DFT results

formula; system; functional; remark; result
amorphous InGaO_x (In/Ga = 1/5); "Ga atom (with a share of the trapped electrons; neighbours O at 1.91, 1.92, 1.99 and 2.01 Å; nearest metal Ga at 2.80 Å; 1.83 Å from the defect) at an O vacancy holding one H (charge -1; as H on metal; the missing O was bonded to 4 Ga; nearest metals Ga at 1.4 Å, Ga at 1.8 Å, Ga at 2.3 Å, Ga at 2.5 Å and Ga at 3.3 Å)"; r2SCAN; "such values missed their lab check; a learned potential made the glass; it may ionize in a larger cell; metals trap two of the electrons, and in HSE06 such forms are almost never as stable as charge +1"; "quadrupole coupling C_Q of ⁷¹Ga 17.5 MHz; field-gradient asymmetry η 0.48"
a-In–Ga–Zn–O with cation ratio In:Ga:Zn = 1:4:1; "Ga atom (neighbours O at 1.84, 1.85 and 1.85 Å; H at 1.54 Å; nearest metal Zn at 2.90 Å; 1.54 Å from the defect) at an O vacancy with one H 2.0 Å away (charge -1; as H on metal; the missing O was bonded to 1 In and 2 Ga; the metals nearest to the vacant site are Ga at 1.5 Å, In at 1.6 Å, Ga at 2.3 Å, Ga at 3.3 Å and Zn at 3.6 Å)"; LAK on r2SCAN geometries; "such values missed their lab check; a learned potential made the glass; metals trap two of the electrons, and in HSE06 such forms are almost never as stable as charge +1"; "quadrupole coupling C_Q of ⁷¹Ga 23.6 MHz; field-gradient asymmetry η 0.88"
amorphous Ga-Zn oxide (Ga:Zn = 5:1); Ga atom (bonded to 4 O at 1.82 to 1.86 Å), defect-free, quenched sample 4; r2SCAN; "such values missed their lab check; a learned potential made the glass"; "quadrupole coupling C_Q of ⁷¹Ga -13.0 MHz; field-gradient asymmetry η 0.84"
amorphous Ga₂O₃; Ga atom (bonded to 4 O at 1.85 to 1.90 Å), defect-free, melt-quenched sample 8; r2SCAN; "such values missed their lab check; a learned potential made the glass"; "quadrupole coupling C_Q of ⁷¹Ga -10.5 MHz; field-gradient asymmetry η 0.83"
amorphous GaZnO_x (Ga/Zn = 2/1); "Ga atom (bonded to 5 O; 2.58 Å from the defect) at interstitial H (charge -1; as a hydroxyl; nearest metals Ga at 2.4 Å, Ga at 2.6 Å, Ga at 2.8 Å, Ga at 2.9 Å and Ga at 3.1 Å)"; HSE06 on r2SCAN geometries; "such values missed their lab check; a learned potential made the glass; metals trap two of the electrons"; quadrupole coupling C_Q of ⁷¹Ga -17.3 MHz
amorphous GaZnO_x (Ga/Zn = 1/1); "Ga atom (bonded to 4 O; 2.38 Å from the defect) at interstitial H (charge +1; as a hydroxyl; nearest metals Ga at 2.4 Å, Zn at 2.6 Å, Zn at 2.6 Å, Ga at 2.6 Å and Zn at 2.7 Å)"; r2SCAN; "such values missed their lab check; a learned potential made the glass"; "quadrupole coupling C_Q of ⁷¹Ga -8.8 MHz; field-gradient asymmetry η 0.49"
amorphous InGaO_x (In/Ga = 1/2); Ga atom (bonded to 4 O at 1.84 to 1.88 Å), defect-free, melt-quenched sample 5; HSE06 on r2SCAN geometries; "such values missed their lab check; a learned potential made the glass; the sign means little, as η is near 1"; quadrupole coupling C_Q of ⁷¹Ga 14.5 MHz